Computed values

Within rev-vdW-DF2, CH2CCH2 adsorbed at 8.6 SiCl nm⁻² precoverage on the Ni-terminated δ-Ni2Si(100) surface (axes b<a<c) (in-plane cell area 1.05 nm²) (remark: the layer has a lower arrangement that the search missed) is found to have a net Bader charge on the adsorbate of 0.01 e, a work function change on adsorption of -0.01 eV and a highest harmonic wavenumber of the adsorbate of 3102 cm-1.
Within rev-vdW-DF2, Rh(chd) adsorbed on Rh(100) (chd: 1,3-cyclohexadiene) is found to have a net Bader charge on the adsorbate of -0.03 e, a work function change on adsorption (one adsorbate per 1.16 nm²) of -0.96 eV and a highest harmonic wavenumber of the adsorbate of 3039 cm-1.
SiH2I2 adsorbed on Si-terminated TaSi2(10-12) precovered with 15.7 F per nm² (1.53 nm² cell) was studied in rev-vdW-DF2 (remark: the surface itself rearranges; it may split as it lands; the layer has a lower arrangement that the search missed; the search may have missed a lower arrangement of the layer; may include a further rebuilding of the surface), where its net Bader charge on the adsorbate equals 0.22 e, its work function change on adsorption equals -0.68 eV and its highest harmonic wavenumber of the adsorbate equals 2227 cm-1.
N2H4/Ru(10-15) precovered with p-cymene at a density of 0.6 nm⁻² (1.69 nm² cell, cymene: p-cymene) was studied in rev-vdW-DF2 (remark: the search may have missed a lower arrangement of the layer), where its net Bader charge on the adsorbate equals 0.14 e, its work function change on adsorption equals -0.43 eV and its highest harmonic wavenumber of the adsorbate equals 3403 cm-1.
Within r2SCAN+rVV10, NH2 adsorbed on bare anatase TiO2(001) (coverage 0.78 per nm², intact) (remark: the real surface's reconstruction is left out; the surface is metastable, as it has a lower form; a bond of the surface opens) is found to have a net Bader charge on the adsorbate of -0.03 e, a vacuum level shift on adsorption of -0.03 eV and a magnitude of the adsorbate's Hirshfeld spin moment of 0.70 μB.
Within r2SCAN+rVV10, SiH2(NEt2)2 adsorbed on hydroxylated β-Ga2O3(010), with 5.8 terminal OH and 5.8 bridging OH per nm² (non-dissociative adsorption, θ = 0.49 nm⁻²) (remark: at best metastable, as a reacted form is lower in r2SCAN+rVV10) is found to have a net Bader charge on the adsorbate of 0.08 e and a vacuum level shift on adsorption of -0.34 eV.
Within rev-vdW-DF2, SiH2Cl adsorbed on Ru/Si-terminated CsCl-type RuSi(110) precovered with 12.3 F per nm² (0.97 nm² cell) (remark: the surface itself rearranges; the layer rearranges into a lower form than its reference; an adsorbed state may be short-lived; the layer has a lower arrangement that the search missed; may include a further rebuilding of the surface) is found to have a net Bader charge on the adsorbate of 0.29 e, a work function change on adsorption of -0.31 eV and a highest harmonic wavenumber of the adsorbate of 2209 cm-1.
CHOH* on Si-terminated HfSi(210) (cell axes b < c < a) was studied in rev-vdW-DF2, where its net Bader charge on the adsorbate equals -1.23 e, its work function change on adsorption (one adsorbate per 1.07 nm²) equals -0.39 eV and its highest harmonic wavenumber of the adsorbate equals 3556 cm-1.